Calculated properties

Cs2K3CuO2Te (space group P-4m2) by MS2 (remark: doubtful: it includes the strain energy of another functional's geometry) -> E_form -1.0 eV atom⁻¹
VHf₂S₃Se₃ (space group P3m1) by vdW-DF-cx (remark: doubtful: it includes the strain energy of another functional's geometry) -> E_form -1.4 eV atom⁻¹
ZrHfS₄ (space group P-4m2) by r2SCAN (remark: doubtful: it includes the strain energy of another functional's geometry) -> E_form -1.5 eV atom⁻¹
MgZnO₂ (space group P-4m2) by PBE -> E_form -2.0 eV atom⁻¹
Sr₂TiSnO₆ (space group P4/mmm) by PBE (remark: doubtful: it includes the strain energy of another functional's geometry) -> E_form -2.6 eV atom⁻¹
AuBiS₂ (space group P-6m2) by PET-OMAD-S (machine-learned potential) -> E_form -0.1 eV atom⁻¹
CSi₅N₈ (space group R-3m) by MACE-MPA-0 (machine-learned potential) -> E_form -0.4 eV atom⁻¹
Y₂PdInGe₄ (space group P4/mmm) by PBEsol -> E_form -0.6 eV atom⁻¹
MgZnAs₂O₇ (space group C2) by PBE (remark: doubtful: it includes the strain energy of another functional's geometry) -> E_form -1.5 eV atom⁻¹
Ta₂W₃Nb (space group Cmm2) by optB88-vdW -> E_form 0.0 eV atom⁻¹
Sr4ScNbSe8 (space group C2/m) by PBEsol (remark: doubtful: it includes the strain energy of another functional's geometry) -> E_form -1.5 eV atom⁻¹
Hf₂N₂S (space group Immm) by PBE -> E_form -1.8 eV atom⁻¹